{"formula": "MgZrN2", "sg": "I41/amd", "xc": "WC", "remark": "doubtful: it includes the strain energy of another functional's geometry", "E_f [eV atom⁻¹]": -1.5}
{"formula": "FeMn2Ge3", "sg": "#65", "xc": "r2SCAN", "E_f [eV atom⁻¹]": -0.1}